Simulation summary

CsLaMnCl6 in No. 149 by r²SCAN+U+rVV10 shifted to the HSE06 gap → E_onset (direct absorption, α = 1/μm) 5.36 eV, computed optical absorption onset relative to E_g 0.04 eV, E_onset (direct absorption, α = 10/μm) 6.47 eV, α_dir(589 nm) 0.00 per μm, limiting efficiency of a 0.5-micrometre-thick solar cell based on the direct absorption spectrum 0.0 %
C12H13CdNO6S2 in No. 4 by r²SCAN+rVV10 shifted to the HSE06 gap → E_onset (direct absorption, α = 1/μm) 5.01 eV, computed optical absorption onset relative to E_g 0.05 eV, E_onset (direct absorption, α = 10/μm) 5.23 eV, α_dir(589 nm) 0.00 per μm, limiting efficiency of a 0.5-micrometre-thick solar cell based on the direct absorption spectrum 0.0 %
CuSeF6 in P-1 by r²SCAN shifted to the HSE06 gap → E_onset (direct absorption, α = 1/μm) 3.23 eV, computed optical absorption onset relative to E_g 0.36 eV, E_onset (direct absorption, α = 10/μm) 3.29 eV, α_dir(589 nm) 0.00 per μm, limiting efficiency of a 0.5-micrometre-thick solar cell based on the direct absorption spectrum 2.3 %
KCuScCl6 in C2 by r²SCAN+rVV10 shifted to the HSE06 gap → E_onset (direct absorption, α = 1/μm) 3.13 eV, computed optical absorption onset relative to E_g 0.25 eV, E_onset (direct absorption, α = 10/μm) 3.86 eV, α_dir(589 nm) 0.00 per μm, limiting efficiency of a 0.5-micrometre-thick solar cell based on the direct absorption spectrum 1.3 %
Na2BaTi2Si4O14 in No. 46 by r²SCAN shifted to the HSE06 gap → E_onset (direct absorption, α = 1/μm) 5.47 eV, computed optical absorption onset relative to E_g 0.14 eV, E_onset (direct absorption, α = 10/μm) 5.90 eV, α_dir(589 nm) 0.00 per μm, limiting efficiency of a 0.5-micrometre-thick solar cell based on the direct absorption spectrum 0.0 %
C10H13NaO9 in No. 2 by r²SCAN+rVV10 shifted to the HSE06 gap → E_onset (direct absorption, α = 1/μm) 6.85 eV, computed optical absorption onset relative to E_g 0.16 eV, E_onset (direct absorption, α = 10/μm) 7.46 eV, α_dir(589 nm) 0.00 per μm, limiting efficiency of a 0.5-micrometre-thick solar cell based on the direct absorption spectrum 0.0 %
RaGd2PdO5 in No. 127 by r²SCAN shifted to the HSE06 gap → E_onset (direct absorption, α = 1/μm) 4.02 eV, computed optical absorption onset relative to E_g 0.16 eV, E_onset (direct absorption, α = 10/μm) 4.30 eV, α_dir(589 nm) 0.00 per μm, limiting efficiency of a 0.5-micrometre-thick solar cell based on the direct absorption spectrum 0.0 %
SrGeF6 in R-3m by r²SCAN shifted to the HSE06 gap → E_onset (direct absorption, α = 1/μm) 9.01 eV, computed optical absorption onset relative to E_g 0.66 eV, E_onset (direct absorption, α = 10/μm) 9.55 eV, α_dir(589 nm) 0.00 per μm, limiting efficiency of a 0.5-micrometre-thick solar cell based on the direct absorption spectrum 0.0 %